Simulation summary

MS2 predicts that trigonal Ge$_{2}$SbGaTe$_{5}$ (space group P3m1, trigonal) has a density of states N(E) averaged over approximately E$_{F}$ ± 0.2 eV of 0.280 states/eV per atom.